Computed values

When C_O with added H near the a-SiO2/a-InGaZnO4 interface (2.5 Å into the amorphous InGaZnO4 from interface 2) is calculated with hybrid DFT (HSE06) (remark: one site in one model; includes a wider rearrangement of the stack; an unsure charge correction; the passivant doesn't stay bonded at the defect; not checked against measurements), the hydrogen binding energy with respect to interstitial H 6.0 Å into amorphous InGaZnO4 (positive = bound), Fermi level at the valence-band maximum of amorphous InGaZnO4 is 0.15 eV and the H dissociation energy to interstitial H 6.0 Å into a-InGaZnO4, EF at mid-gap of a-InGaZnO4 is 0.15 eV.